We ran transition-state theory on HSE06-D3(BJ)//r2SCAN+rVV10 on the reaction N-GaMe2* + NH2 → N-GaMe(CH2)* + NH3 (hydrogen abstraction by a radical; following N-H* + GaMe3 → N-GaMe2* + CH4; the grafted Ga is bonded to one N and one NH2 of the surface) on GaN(10-10) slab whose top Ga atoms each carry one NH2 and whose top N atoms each carry one H (slab area 0.99 nm² per cell) (remark: not checked against measurements) and found that its log10 of the first-order rate constant in s⁻¹ for barrier crossing from the adsorbed state at 300 °C is 9.0 and its log10 of the first-order rate constant in s⁻¹ for barrier crossing from the adsorbed state at 400 °C is 9.2.
When the reaction MoO2Cl2 → MoO2Cl* + Cl* (dissociative adsorption) on clean ZnO(10-10) (wurtzite) (periodic surface cell, 1.34 nm²) is calculated with transition-state theory on RPBE//r2SCAN+rVV10 (remark: r2SCAN+rVV10 missed its lab check on barriers; a lower path may exist), the log₁₀ of the first-order rate constant for reaction from the adsorbed state, in s⁻¹, at 100 °C is 6.6, the log₁₀ of the first-order rate constant for reaction from the adsorbed state, in s⁻¹, at 200 °C is 7.7, the log₁₀ of the first-order rate constant for reaction from the adsorbed state, in s⁻¹, at 300 °C is 8.4 and the log₁₀ of the first-order rate constant for reaction from the adsorbed state, in s⁻¹, at 400 °C is 8.9.